Task: estimate the r2SCAN+rVV10 result for Sr₅Nb₄O₁₅ (P3̄c1, no. 165).
Answer: density 5.51 g/cm³, energy above competing phases -28 meV/atom and cohesive energy 6.59 eV/atom
Experiment gives Sr5Nb4O15 (phase not stated) a density of 5.49 g/cm³ (from XRD lattice parameters).

Task: estimate the r2SCAN result for Hf₂Zr₆Pd₃Ag (P4/mmm, no. 123).
Answer: density 9.14 g/cm³, energy above competing phases -2 meV/atom, cohesive energy 5.57 eV/atom and states at Fermi level 0.58 per eV per atom